With r2SCAN, we obtain for the ruthenium germanide Ru3Ge (P6_3/mmc, no. 194) (on the lattice of Fe3Ge) a theoretical band-gap energy of 0.00 eV.
Calculations on BaSr3O3 (Imm2) (-1% biaxial strain in the (001) plane) with HSE06 yield a maximum distance from Sr to its first-shell neighbors of 2.467 Å.
With r2SCAN, we obtain for RbHg2GaTe4 (I222) a compression modulus of 15 GPa.
Calculations on ordered CuZn0.5Cd0.5GaS3 (P1, no. 1) (+2.4% biaxial strain in the (001) plane) with r2SCAN yield an electron effective mass of 0.15 m0.